Computed values

According to rev-vdW-DF2, TiCl₂ on Si-terminated TiSi(210) (b < c < a setting) (remark: this method missed its lab check) has a formation energy, ΔE_form, using solid Ti, HCl gas and H₂ gas as references of -4.00 eV.

According to HISS, interstitial H near the interface of amorphous Al2O3 on amorphous InGaZn4O7 (0.8 Å into the amorphous Al2O3 from interface 1, bonded to 1 O at charge +1, bonded to 1 Ga at charge -1, Fermi level at the VBM of amorphous InGaZn4O7, against H2 molecules) (remark: one site in one model; not checked against measurements) has a formation energy, charge state +1 of -3.28 eV.

At the r2SCAN+rVV10//rev-vdW-DF2 level, the Al(CH₃CH(CH₂)CH₃)F adsorbate on the RuAl(100) slab with a terminating Al layer (remark: the same calculation in rev-vdW-DF2 missed its lab check) shows a formation energy referenced to solid Al and gas-phase CH₄, HF and H₂ of 0.39 eV.

At the optB88-vdW//rev-vdW-DF2 level, SiF2CH3 adsorbed on Si-terminated C49-TiSi2(021) (axes a < c < b) (remark: the same calculation in rev-vdW-DF2 missed its lab check) shows a formation energy ΔEf with respect to gaseous CH₄, SiH₄, HF and H₂ of -3.22 eV.

According to RPBE//rev-vdW-DF2, CHOH adsorbed on Br-precovered Mo(110) with 5.3 Br atoms per nm² (slab cell with a surface area of 1.12 nm²) (remark: the same calculation in rev-vdW-DF2 missed its lab check on clean surfaces; the layer rearranges into a higher form than its reference, and a lower one may exist; an adsorbed state may be short-lived) has an E_f [CH₄(g)/H₂O(g)/H₂(g) reference] of 2.38 eV and a ΔΔE_ads vs. clean surface (positive = weaker binding) of 0.63 eV.

At the rev-vdW-DF2 level, Ni(CH2CHCH2)Cp adsorbed on Ni/Si-terminated NiSi(111) precovered with 13.0 Si per nm² (1.16 nm² cell) (remark: this method missed its lab check on clean surfaces) shows a formation energy (against Ni(CH2CHCH2)Cp(g)) of -0.65 eV.

At the r2SCAN+rVV10//rev-vdW-DF2 level, Mo(HN(CH3)2)(N(CH3)2)(NH2) adsorbed on Mo/N-terminated β-Mo2N(001) (remark: the same calculation in rev-vdW-DF2 missed its lab check) shows a formation energy referenced to solid Mo and gas-phase CH₄, NH₃ and H₂ of 1.13 eV.

At the optB88-vdW//rev-vdW-DF2 level, SiH₃SiH₂ on the Ru/Si-terminated CsCl-type RuSi(110) surface (remark: the same calculation in rev-vdW-DF2 missed its lab check; a bond is so stretched that an adsorbate may be little more than its pieces; some starts fell apart, so it may be short-lived) shows an E_form using SiH₄ gas and H₂ gas as references of -2.12 eV.

At the optB88-vdW//rev-vdW-DF2 level, Mo(N(CH3)2) adsorbed on Mo/Si-terminated tetragonal MoSi2(110) (remark: the same calculation in rev-vdW-DF2 missed its lab check) shows a formation energy referenced to solid Mo and gas-phase CH₄, NH₃ and H₂ of 2.21 eV.

At the rev-vdW-DF2 level, CHNH₂ on Si-terminated HfSi(210) (b < c < a setting) (remark: this method missed its lab check) shows an E_f [CH₄(g)/NH₃(g)/H₂(g) reference] of 0.51 eV.

According to HSE06 (relaxed in HSE06), oxygen vacancy in amorphous indium–gallium oxide (In:Ga atomic ratio 3:1) (site-averaged, Fermi level at the conduction band minimum (n-type limit), ½O₂ reference) (remark: a learned potential made the glass; not checked against measurements; some of its traps are shallow in r2SCAN, and may ionise in a larger cell) has a formation energy of the defect in the 0 charge state of 3.50 eV.

At the HISS level, chlorine incorporated in place of oxygen in an amorphous oxide of In, Ga and Zn in the atomic ratio 1:1:2 (O site whose first shell was Zn (1.93, 2.01, 2.11 Å) and In (2.08 Å), electron chemical potential at the CBM, atomic chemical potentials set by ½Cl₂ and ½O₂) (remark: a learned potential made the glass; not checked against measurements; one site in one model; the ion has left its site, so it's more like an interstitial near a neutral vacancy) shows a formation energy of the defect in the -1 charge state of 1.79 eV.

According to HSE06, interstitial H in the near-interface region of the Al₂O₃/GaN(0001) system (2.5 Å into the GaN from interface 1, the Ga face, (0001), of GaN against Al2O3, bonded to 1 N at charge +1, bonded to 2 Ga at charge -1, Fermi level at the VBM of GaN, against H2 molecules) (remark: one site in one model; not checked against measurements) has a formation energy, charge state 0 of 2.93 eV and a formation energy, charge state -1 of 4.69 eV.

According to optB88-vdW//rev-vdW-DF2, cyclo[CH₂CH₂CH₂CHCH₂CH₂CHCH]* on Si-terminated IrSi(011) (lattice axes b < a < c) (remark: the same calculation in rev-vdW-DF2 missed its lab check) has an E_form using CH₄ gas and H₂ gas as references of 5.57 eV.

According to rev-vdW-DF2, AlHI on Cu(111) (remark: this method missed its lab check; an adsorbate has partly split) has a formation energy using bulk aluminum and the gas-phase HI molecule as references of -1.90 eV.

At the DD-PBE0 level, nitrogen incorporated in place of oxygen in an amorphous oxide of In, Ga and Zn in the atomic ratio 1:3:2 (O site originally coordinated by Ga (1.89 Å) and three Zn (1.99, 1.99, 2.00 Å), EF at the CBM, referenced to ½N₂ and ½O₂) (remark: a learned potential made the glass; not checked against measurements, and a related check on crystals missed; a single hole may be bound too weakly; one site in one model) shows a formation energy of the defect in the 0 charge state of 5.12 eV.

At the DD-PBE0 level, amorphous In-Zn-O (In:Zn = 1:5) containing one interstitial O₂ molecule (at a site beside a void where it rests at charge -1 as a superoxide ion, with O bonded to Zn at 2.11 Å, Zn at 2.12 Å, and O bonded to Zn at 2.22 Å, Fermi level at the conduction band minimum, against O2 gas) (remark: a learned potential made the glass; not checked against measurements, and a related check on crystals missed; without dispersion; one site in one model) shows a formation energy of the defect in the -1 charge state of 0.92 eV and a formation energy of the defect in the -2 charge state of 0.41 eV.

At the RPBE//rev-vdW-DF2 level, CH3NC(CH3)(O)NCH3 adsorbed on Ru(10-15) (remark: the same calculation in rev-vdW-DF2 missed its lab check) shows a formation energy ΔEf with respect to gaseous CH₄, NH₃, H₂O and H₂ of 5.76 eV.

At the HSE06 level, interstitial Cl in non-crystalline In-Zn oxide of metal ratio In:Zn = 1:1 (site that at charge -1 holds Cl as chloride bridging three Zn cations at 2.33, 2.61 and 2.72 Å, Fermi energy at the conduction band bottom, half of one Cl₂ molecule as reference) (remark: a learned potential made the glass; not checked against measurements; one site in one model) shows a formation energy of the defect in the -1 charge state of -0.30 eV.

At the optB88-vdW//rev-vdW-DF2 level, CH2C adsorbed on Si/Ti-terminated Ti5Si3(0001) (remark: the same calculation in rev-vdW-DF2 missed its lab check; the program warned about an electronic state) shows an E_form using CH₄ gas and H₂ gas as references of 1.35 eV.

According to rev-vdW-DF2, Al(CH3CH(CH2)CH3)Cp adsorbed on Al-terminated Al3Ta(110) (remark: this method missed its lab check) has a formation energy, ΔE_form, using solid Al, CH₄ gas and H₂ gas as references of 7.20 eV.

At the HSE06 level, interstitial O in amorphous In-Zn oxide (In:Zn = 1:2) (at a site where it rests at charge 0 as a peroxide ion, with O bonded to Zn at 1.95 Å, Zn at 2.30 Å, In at 2.31 Å, and O bonded to Zn at 1.93 Å, Zn at 2.11 Å, Zn at 2.41 Å, Fermi level at the conduction band minimum, against ½O2) (remark: a learned potential made the glass; not checked against measurements, and a related check on crystals missed; a single hole may be bound too weakly; one site in one model) shows a formation energy of the defect in the -1 charge state of 0.22 eV.

At the r2SCAN level, interstitial O in non-crystalline In-Ga oxide of metal ratio In:Ga = 2:1 (at a site where it rests at charge 0 as a peroxide ion, with O bonded to In at 2.14 Å, In at 2.15 Å, and O bonded to In at 2.27 Å, In at 2.28 Å, In at 2.63 Å, Fermi level at the conduction band minimum, against ½O2) (remark: a learned potential made the glass; not checked against measurements, and a related check on crystals missed; one site in one model) shows a formation energy of the defect in the -2 charge state of -0.42 eV.

According to optB88-vdW//rev-vdW-DF2, Co(CO)(NO) adsorbed on Si-terminated CoSi2(111) (remark: the same calculation in rev-vdW-DF2 missed its lab check) has a formation energy relative to Co(s), CH₄(g), H₂O(g), NH₃(g) and H₂(g) of 2.90 eV.

At the HSE06 level, H interstitial in low-density amorphous InGaZnO₄ (5.24 g/cm³) (mean of 3 sites, hydroxyl O bonded to 1 In + 2 Zn, EF = E_CBM, relative to ½H₂) (remark: a learned potential made the glass; not checked against measurements) shows a formation energy of the defect in the +1 charge state of -0.46 eV.

At the DD-PBE0 level, one added water molecule (whole or as two hydroxyls) in amorphous In2O3 (at a site beside a void where it rests at charge 0 as two hydroxyls, with O bonded to In at 2.18 Å, In at 2.22 Å, In at 2.27 Å, and O bonded to In at 2.19 Å, In at 2.20 Å, In at 2.35 Å, Fermi level at the conduction band minimum, against water vapour) (remark: a learned potential made the glass; not checked against measurements, and a related check on crystals missed; without dispersion; one site in one model) shows a formation energy of the defect in the 0 charge state of -0.70 eV.

According to optB88-vdW//rev-vdW-DF2, Al(CH3CH(CH2)CH3)Cp adsorbed on Al-terminated θ-CuAl2(001) (remark: the same calculation in rev-vdW-DF2 missed its lab check; a bond is so stretched that an adsorbate may be little more than its pieces) has a formation energy, ΔE_form, using solid Al, CH₄ gas and H₂ gas as references of 7.12 eV.

At the rev-vdW-DF2 level, cyclo[CH(O)CH₂CH₂CHCHCH](ads) on Rh(111) (remark: this method missed its lab check) shows an E_f [H₂O(g)/CH₄(g)/H₂(g) reference] of 4.84 eV.

At the HISS level, V_Si near the Si₄O₅N₂/Si(001) interface (0.6 Å into the Si from interface 2, at a site bonded to 2 O + 2 Si, Fermi level at the VBM of Si, against Si) (remark: one site in one model; a nearby site is lower; a lower state of another sort isn't counted; the defect moves or rebonds away from this site; includes a wider rearrangement of the stack; probably a metastable form; not checked against measurements) shows a formation energy, charge state -2 of 6.16 eV.

At the optB88-vdW//rev-vdW-DF2 level, CH₃CH₂CH₂/HfN(100) with mixed Hf/N termination (remark: the same calculation in rev-vdW-DF2 missed its lab check; the program warned about an electronic state) shows an E_form using CH₄ gas and H₂ gas as references of 1.03 eV.

At the HSE06 (relaxed in HSE06) level, Cl on O's site in amorphous In-Ga-Zn oxide (In:Ga:Zn = 2:2:1) (at an O site originally bonded to Ga at 1.93 Å, In at 2.09 Å, Zn at 2.15 Å, In at 2.15 Å, Fermi level at the conduction band minimum, against ½Cl2 and ½O2) (remark: a learned potential made the glass; not checked against measurements; one site in one model; includes a lasting rearrangement of the glass) shows a formation energy of the defect in the -1 charge state of 3.35 eV.

According to RPBE//rev-vdW-DF2, CHNH adsorbed on Ni-terminated δ-Ni₂Si(100) (axes b < a < c) (remark: the same calculation in rev-vdW-DF2 missed its lab check) has an E_f [CH₄(g)/NH₃(g)/H₂(g) reference] of 1.87 eV.